How well do first-principles methods describe Bi2Te3-type In2Te3?

Lattice constant a
- calculated, PBE+D3(BJ): 4.286 Å
- calculated, rVV10: 4.387 Å
- calculated, PBE: 4.33 Å
- calculated, r²SCAN+D3(BJ): 4.268 Å
- calculated, r²SCAN+rVV10: 4.268 Å
- lab: 4.27 Å (tetradymite type, high-pressure phase)

Lattice constant c
- calculated, rVV10: 28.97 Å
- calculated, PBE+D3(BJ): 28.27 Å
- calculated, PBE: 29.17 Å
- calculated, r²SCAN+D3(BJ): 29.34 Å
- calculated, r²SCAN+rVV10: 29.3 Å
- lab: 29.65 Å (tetradymite type, high-pressure phase)